Computed values

Compound & System & Method & Remark & Result \\
\hline
HNEt2 adsorbed on bare Ru(0001) & intact molecule, surface coverage 0.99 nm^-2 & rev-vdW-DF2 & - & d$_{min}$(N_ads-Ru_surf) 2.25 angstrom \\
NO adsorbed on bare RuAl(110) & coverage 1.00 per nm², intact & r2SCAN+rVV10 & at best metastable, as a reacted form is lower in r2SCAN+rVV10 & d$_{min}$(N_ads-Ru_surf) 1.76 angstrom; largest N-O bond length change, adsorbed minus free molecule 0.013 angstrom \\
BuNH2 adsorbed on bare RuO2(110) & coverage 0.85 per nm², intact & vdW-DF2 & - & d$_{min}$(N_ads-Ru_surf) 2.23 angstrom \\